DFT results

Within r2SCAN+rVV10, perovskite-phase SrTiO$_3$ with Ba occupying 1 of the Sr sites in 4 formula units ((111) film at +2% biaxial strain, space group Pm, pseudocubic axes a ≤ b ≤ c) (remark: this method missed its lab check; for one orientation of the dopants; the cell is polar, so this may be a frozen ferroelectric's response; r2SCAN+rVV10 missed a lab check of how strain shifts anatase's soft mode; omits the quantum motion that keeps real SrTiO3 non-polar) is found to have a soft TO mode frequency for E ∥ a of 147 cm⁻¹, a wavenumber of the soft transverse optical phonon polarised along b of 95 cm⁻¹, a soft TO mode frequency for E ∥ c of 95 cm⁻¹, a Δε$_{soft}$/ε$_{ion}$ along a of 0.17, a ratio of the soft-mode dielectric strength to the ionic permittivity along b of 0.16 and a fraction of the c-axis ionic permittivity due to the soft mode of 0.16.

the asymmetric 46.4° grain boundary (12 -11 5)/(16 -3 -5) (Σ29) in L12 Al3Sc was studied in PBEsol + Landauer transport (remark: the same calculation in r2SCAN missed its lab check on pure metals' clean boundaries), where its RA product equals 1.82 fΩ m², its mean electron reflectivity seen from the (12 $\bar{1}$1 5) grain equals 50.5 %, its mean electron reflectivity seen from the (16 $\bar{3}$ $\bar{5}$) grain equals 51.7 % and its G/A (Landauer) equals 0.2810 ×10¹⁵ S/m².

Ti on Zr's site in a stack of monoclinic ZrO$_2$(010) between TiN(001) electrodes with 5.5 more O per nm² (in m-ZrO$_2$, 3.1 Å from the outermost atomic plane of the electrode at interface 1, coordinated by 7 O, 9.2×10¹³ cm⁻²) was studied in r²SCAN (remark: one site in one model), where its electrons donated by the defect to the electrode (Bader) equals -0.10, its nearest-neighbour distance of the Ti atom (Ti–O) equals 1.88 angstrom and its Bader charge on Ti equals 2.33 e.

Within PBEsol on r2SCAN geometries, Al impurity in tetragonal Ti$_2$N (space group P4$_2$/mnm, tetragonal) (element-rich limits at μ$_i$ = μ$_i$(pure element) or where a vacancy formation energy reaches zero, other compounds neglected) (remark: the same calculation in r2SCAN missed its lab check) is found to have an equilibrium activation energy Q for diffusion via Ti vacancies in the Ti-rich limit, measured from its lowest-energy site of 6.20 eV and an equilibrium activation energy for diffusion by the Ti vacancy mechanism, relative to its most stable site (N-rich limit) of 3.99 eV.

The reaction HfCl4 → HfCl3* + Cl* at a full inhibitor layer of butanethiol (bound by BuSH + OH* → C4H9S* + H2O; 5.6 per nm²), less one molecule per cell, on Cu2O(100) with 5.6 bridging OH per nm² (a model of copper's native oxide) (1.43 nm² cell) was studied in r2SCAN+rVV10 (remark: not checked against measurements; a product has no bond to the surface, and might desorb; a surface atom is drawn up, over an unknown barrier), where its ΔE$_{rxn}$ (separated reactants → adsorbed products) equals -1.19 eV.

The reaction PH3(g) → PH2* + H* (dissociative adsorption) at the two atoms of the upper terrace's last dimer (bare Si and bare Si) on clean silicon (001) 2×1 surface with SB steps of the rebonded type (periodic surface cell, 4.73 nm²) was studied in RPBE//r2SCAN+rVV10 (remark: r2SCAN+rVV10 missed its lab check on barriers; a bare dimer is flat rather than buckled in some state; a structure isn't fully relaxed; other bonds change too; the steps were kept buckled, though a level form with spins is lower in some methods), where its E$_a$,rev equals 1.68 eV.

gaseous Rh(Me-amd)2⁻ (singlet, anion of: bis(N,N'-dimethylacetamidinato)rhodium) was studied in ωB97X-D3(BJ), where its charge on the Rh atom from Hirshfeld population analysis (HPA) equals 0.05 e and its Hirshfeld charge on each N,N'-dimethylacetamidinato ligand equals -0.52 e.

Ni_Al–V_Al defect complex in orthorhombic NiAl$_3$ (space group Pnma, orthorhombic) was studied in r2SCAN + transition-state theory with r2SCAN vibrations (remark: this method missed its lab check on diffusion in compounds; its lowest form is Ni vacancy plus 2 × Ni on Al's site; a lower path may exist), where its log10(D$_{defect}$,b / cm² s⁻¹) at 300 °C equals -11.9.

The reaction O-H* + MoOCl4 → O-MoCl4(OH)* on amorphous Ta$_2$O$_5$ with 4.7 OH/nm² (simulation cell cross-section 1.27 nm²) was studied in HSE06-D3(BJ)//r2SCAN+rVV10 (remark: not checked against measurements; one patch of a glass that a learned potential made; the slab has a lower form), where its ΔE$_{rxn}$ (separated reactants → adsorbed products) equals -1.10 eV.

An O atom (bonded to 1 In, 1 Ga and 2 Zn; 3.23 Å from the defect) at an O vacancy holding two H (charge +2; as one H on metal and a hydroxyl; the missing O was bonded to 1 In, 1 Ga and 2 Zn; nearest metals Ga at 1.8 Å, Zn at 2.1 Å, In at 2.3 Å, Zn at 2.5 Å and Zn at 3.3 Å) in amorphous InGaZnO4 (cooled at 270 K/ps) was studied in r²SCAN (remark: not checked against measurements; a learned potential made the glass; without the cell's charged background, about 0.2 eV higher per unit of positive charge; with the core hole its sign may differ), where its initial-state oxygen 1s core-electron binding energy minus its mean value in the film without defects equals 0.06 eV and its initial-state contribution to the O 1s binding energy shift, referenced to the same atom with no defect present equals 0.18 eV.

The initial uptake of RuO4 after the inhibitor bis(dimethylamino)dimethylsilane (100 Pa; a layer with a one-molecule gap in each cell wherever it stays, which leaves SiOCH with none) on bare Cu(111) versus methylated amorphous SiO2 (a model of SiOCH), with 2.8 Si-CH3 and 1.4 OH per nm² (precursor at 10 Pa) was studied in transition-state theory on r2SCAN+rVV10 (no better than guessing on published processes) (remark: this method missed its lab check on sticking probabilities; first steps on ideal surfaces, not a film's selectivity; one patch of a glass that a learned potential made; the slab may have a lower form; this approach missed its lab check on selectivity; uptake on Cu(111) may be too high; uptake on SiOCH may be too low), where its log10 uptake rate on Cu(111) minus log10 uptake rate on SiOCH at 150 °C equals 13.2, its log10 uptake rate on Cu(111) minus log10 uptake rate on SiOCH at 250 °C equals 11.5 and its log10 uptake rate on Cu(111) minus log10 uptake rate on SiOCH at 350 °C equals 10.2.

The reaction GaCl3(g) + H* → GaCl2* + HCl(g) (exchange with a surface group; the two bonds swap partners) at a surface Ge atom next to Si on H-passivated Si(001)-(2×1) (periodic surface cell, 2.36 nm²) was studied in RPBE//r2SCAN+rVV10 (remark: not checked against measurements), where its binding energy before reaction (negative if bound) equals 0.08 eV, its overall reaction energy, from separated reactants to separated products equals 0.26 eV, its pre-desorption reaction energy, from separated reactants to adsorbed products equals 0.44 eV and its desorption energy E$_{des}$ (gaseous product) equals -0.17 eV.

a 2-atom Cu cluster on α-cristobalite SiO2(101) with 4.9 Cl per nm² (lowest form found, unreacted with the surface) was studied in HSE06+D3(BJ)//r2SCAN+rVV10 (remark: the same calculation in r2SCAN+rVV10 missed its lab check), where its binding energy per atom relative to isolated adatoms (positive = bound) equals 1.03 eV, its E$_{detach}$ (one atom to an isolated adatom) equals 2.07 eV and its cluster binding energy per atom with respect to atoms in vacuum (> 0 if bound) equals 1.32 eV.

The reaction C2H5* → H* + C2H4(g) (β-hydride elimination; the group's β H atom goes to the C atom that bore the alkyl) at two neighbouring atoms of a step's edge (C-C2H5 and C-H) on H-covered 4H-SiC(0001) with bilayer steps, apart from the reacting sites (periodic surface cell, 2.62 nm²) was studied in HSE06-D3(BJ)//r2SCAN+rVV10 (remark: not checked against measurements), where its net reaction energy to the desorbed, separated products equals 0.69 eV, its ΔE$_r$ to the adsorbed product state, prior to desorption equals 0.40 eV and its desorption energy E$_{des}$ (gaseous product) equals 0.30 eV.

Co(CO)$_4$ on Co(0001) was studied in detailed balance with unit sticking on RPBE//rev-vdW-DF2 (remark: the same calculation in rev-vdW-DF2 missed its lab check on binding energies; a ligand is bound by another atom than usual), where its log10 k$_{des}$ (s⁻¹) at 200 °C equals 8.4, its log10 k$_{des}$ (s⁻¹) at 300 °C equals 10.4 and its log10 k$_{des}$ (s⁻¹) at 400 °C equals 11.8.

Within rev-vdW-DF2, the band of the O-H stretch of OH bonded to two Al (the higher in wavenumber of 2 such; 3 modes per cell) at the reacting site before the step O-H* + SiMe2(NMe2)2 → O-SiMe2(NMe2)* + HNMe2 on hydroxylated alpha-Al$_2$O$_3$ (0001) carrying 15.3 × 10¹⁴ bridging OH/cm² (supercell cross-section 1.4 nm²) is found to have an average bond length for the stretching mode of 0.968 angstrom.

SiF$_2$ adsorbed on the Si-terminated (112) surface of tetragonal WSi$_2$ was studied in RPBE//rev-vdW-DF2 (remark: the same calculation in rev-vdW-DF2 missed its lab check on binding energies), where its ΔG$_{ads}$ (harmonic approximation, 200 °C, 10 Pa) equals -0.07 eV, its ΔG$_{ads}$ (harmonic approximation, 300 °C, 10 Pa) equals 0.19 eV and its ΔG$_{ads}$ (harmonic approximation, 400 °C, 10 Pa) equals 0.44 eV.

An O atom (bonded to 2 In and 1 Ga at 1.83 to 2.19 Å) in non-crystalline In–Ga–Zn oxide with [In]:[Ga]:[Zn] = 3:1:1 (pristine structure from quench run 4) was studied in LAK on r2SCAN geometries (remark: such values missed their lab check; a learned potential made the glass), where its ¹⁷O quadrupole coupling constant (C_Q) equals 5.14 MHz.

dissociation of cyclo[CH(SiI)CHCHCHCH]* into cyclo[CH(Si)CHCHCHCH]* and I* on Si-terminated C54-TiSi$_2$(111) was studied in rev-vdW-DF2 (remark: not checked against measurements), where its energy change of the surface reaction, each species adsorbed on its own equals -0.18 eV.

Within harmonic transition-state theory on optB88-vdW//rev-vdW-DF2, the elementary step SiBrI$_3$* → SiI$_3$* + Br* on the Si-terminated (210) surface of TiSi (cell with b < c < a) (remark: the same calculation in rev-vdW-DF2 missed its lab check on barriers; an adsorbate has partly split; it probably has a faster way to split; no saddle was found on the path) is found to have a 200 °C forward rate constant, log10(k/s⁻¹) of 10.7, a 300 °C forward rate constant, log10(k/s⁻¹) of 11.1, a 400 °C forward rate constant, log10(k/s⁻¹) of 11.5 and a log10 of the reverse rate coefficient in s⁻¹ per surface site at 300 °C, for unit coverages of the reacting species of 4.7.

Within transition-state theory on rev-vdW-DF2//r2SCAN+rVV10, tricarbonyl(trimethylenemethane)ruthenium adsorbed on a full inhibitor layer of bis(dimethylamino)dimethylsilane (bound by SiMe2(NMe2)2 → SiC6H17N2* + ½ H2; 2.0 per nm²), less one molecule per cell, on bare Mo(110) (1.54 nm² cell, gas at 10 Pa) (remark: not checked against measurements; the adsorbed molecule has taken so much charge that it has all but reacted; the inhibitors move aside, over an unknown barrier; with estimated vibrations) is found to have a log10 of the equilibrium fractional coverage by the intact molecule at 250 °C, ignoring reactions of 0.0.

Within r2SCAN+rVV10, wurtzite Al0.83Sc0.17N with Gd on 8.33% of the cation sites (stress-free, one quasi-random Al36Sc8Gd4N48 cell, lowest unconstrained path found for polarization reversal in 48 formula units) (remark: 4f levels left out) is found to have a transition-state volume per cation of 23.37 Å³, a c/a ratio at the transition state of 1.553 and a theoretical band gap (at the transition state) of 3.1 eV.

The reaction HfCl4 → HfCl3* + Cl* at a full inhibitor layer of bis(dimethylamino)dimethylsilane (bound by SiMe2(NMe2)2 → SiC4H12N* + C2H6N*; 1.3 per nm²), less one molecule per cell, on bare W(110) (1.48 nm² cell) was studied in rev-vdW-DF2//r2SCAN+rVV10 (remark: not checked against measurements), where its transition-state energy relative to the separated reactants equals -2.39 eV, its barrier height measured from the adsorbed state equals 0.19 eV, its change in transition-state energy on inhibition, inhibited minus uninhibited, most favourable site on each surface equals 0.23 eV and its ΔE$_{rxn}$ (separated reactants → adsorbed products) equals -2.49 eV.

The band of the O-H stretch of hydrogen-bonded OH bonded to two Ga (the highest in wavenumber of 4 such; 2 modes per cell) on (010) facet of beta-phase Ga$_2$O$_3$ hydroxylated to 5.8 terminal and 5.8 bridging OH sites per nm² (supercell cross-section 1.4 nm²) was studied in GGA-PBEsol (remark: such values missed their lab check in r2SCAN+rVV10), where its intensity-weighted band centre (harmonic) equals 3192 cm⁻¹.